Simulation summary

At the r2SCAN level, a (110) slab of Co2Mo3N (space group P4_132) (terminated by a half layer of Mo2N2, with Mo beneath) shows a work function Φ of 4.16 eV. At the r2SCAN level, a (101) slab of Rh4HfMg3 (space group P4/mmm) (terminated by a half layer of Rh, with MgHf beneath) shows a work function Φ of 3.96 eV. At the r2SCAN level, the (11-21) surface of Sm2Zn6Ge3 (space group P-62m) (ending in Zn over Ge) shows a work function Φ of 4.42 eV. According to r2SCAN, a (001) slab of EuC2 (europium dicarbide) (space group I4/mmm) (C-terminated, with Eu beneath) has a work function Φ of 4.08 eV.